First-principles data

Formula, Space group, Case, Method, Result, lab value
Ta₂ZrMoC₂, "P3m1, no. 156", cell parameters taken from Ta₂VMoC₂, r²SCAN, average nearest-neighbor distance 2.136 Å; average nearest-neighbor distance at the 3-coordinate Zr site 2.217 Å, -
α-CsCl, -, "(111)-plane biaxial strain: +1.5%, cell clamped out of plane", GGA-PBEsol, wavenumber of the lowest-lying optical phonon at the Brillouin zone centre (negative if imaginary) 81.22 cm^-1; average ε∞ 2.915, unstrained CsCl (Pm-3m): electronic permittivity 2.6 (square of refractive index)
Co3CdN, Pm-3m, no spin, GGA-PBEsol, ΔE vs. the FM-initialized calculation 43.33 meV per Co atom, -
cubic perovskite CsCdF₃, -, (111) in-plane biaxial strain of +3%, GW (G₀W₀@PBE), computed electronic band gap 5.90 eV, -